First-principles data

With a fit to the RPA's screening (on r2SCAN's bands), we obtain for rhombohedral CsGeBr3 in R3m a screening wavenumber of 1.11 Å⁻¹. With r2SCAN, we obtain for Tl2TiCl5 in Cmmm a density of 4.40 g cm⁻³, a decomposition energy ΔEd (compound minus competing phases) of 71 meV/atom, an atomisation energy per atom of 3.39 eV per atom and a total density of states (TDOS) at EF of 0.16 per eV per atom. Calculations on NaHg2InTe4 in I-42m with HSE06 yield a calculated minimum vertical gap between the valence and conduction bands of 0.89 eV. Calculations on RhTeI in P3m1 with r2SCAN+D4 yield a V/N of 28.1 Å³ per atom. Calculations on Na3Ag2Br5 in I4/mmm with HSEsol yield a ΔEf of -1.21 eV per atom. Calculations on Sr3Ho4O9 in R3 with HSE06 (remark: 4f levels left out) yield a calculated minimum vertical gap between the valence and conduction bands of 5.17 eV. Calculations on K2Cu3RhO6 in R-3m with r2SCAN (remark: the magnetic order is undecided) yield a magnetic moment of 0.23 μ_B/atom. With r2SCAN, we obtain for Li2Fe5S8 in P2 a calculated minimum vertical gap between the valence and conduction bands of 0.48 eV. Calculations on CuCrF6 in P-31c with r2SCAN+U yield a calculated minimum vertical gap between the valence and conduction bands of 0.63 eV. With an optimally tuned hybrid (PBE-based), we obtain for ordered Sr0.5Ca0.5SiN2 in P-1 a tuned short-range exact-exchange mixing parameter of 25.1 % and a mean-square spread of the Wannier orbital chosen for optimal tuning of 1.66 Å². With r2SCAN, we obtain for RbPtBi in P21/m (no spin) a V/N of 33.7 Å³ per atom. With PBE, we obtain for ThUOs2 in R-3m a V/N of 22.4 Å³ per atom. Calculations on GdRh3Se in Pm-3m with r2SCAN yield a magnetic moment of 0.00 μ_B/atom. Calculations on PbSeS6 in C2 with PBE yield a magnetic moment of 0.00 μ_B/atom. With r2SCAN, we obtain for Cs2LiVO4 in F-43m a density of 4.41 g cm⁻³, a decomposition energy ΔEd (compound minus competing phases) of 52 meV/atom and an atomisation energy per atom of 4.77 eV per atom. Calculations on Mg2NiMnO4 in P4/mmm with PBE yield a magnetic moment of 0.00 μ_B/atom.